First-principles data

Crystal, Space group, Functional, Electron effective mass m* [m_0]
trigonal Zn6S3SeTe2, P3m1, HSE06, 0.16
cubic GaTaF6, Fm-3m, WC, 3.49